rev-vdW-DF2 predicts that HN(CH$_3$)$_2$(a) → N(CH$_3$)$_2$(a) + H(a) on CoSi(100)-Co/Si (remark: this method missed its lab check) has a barrier height from the adsorbed reactant to the transition state of 1.10 eV and a TS energy vs. gas-phase reactant of -0.38 eV. DFT-PBEsol predicts that polar orthorhombic (Pca21) ZrO2 with Ce on 6.25% of the cation sites ((001) film at +1% biaxial strain, one quasi-random Zr30Ce2O64 cell) (remark: not checked against measurements) has an a-axis lattice constant of 5.326 angstrom, a lattice parameter b of 5.128 angstrom and a c-axis lattice parameter of 5.065 angstrom. DFT-r2SCAN predicts that La$_\text{Hf}$ in monoclinic hafnia (lowest-energy structure taken separately for each charge) (remark: not checked against measurements) has a (0/−) charge transition level above the VBM of 0.16 eV, a dε(0/-1)/dP, referenced to the VBM of 7 meV/GPa and a pressure dependence of the (0/-1) level depth below E$_C$, d(E$_C$ − E$_T$)/dP of -2 meV/GPa. ωB97M-V//ωB97X-D3(BJ) predicts that gaseous WOF4 (name: tetrafluorooxotungsten) has a proportion of W 5d character in the extra electron's orbital in the optimised anion structure of 71 %, a proportion of F 2p character in the extra electron's orbital in the optimised anion structure of 23 %, a proportion of the additional electron's orbital in the relaxed negative ion not described by the free atoms' occupied shells of 6 % and a r$_{rms}$ of the extra electron's orbital in the relaxed anion of 1.3 angstrom.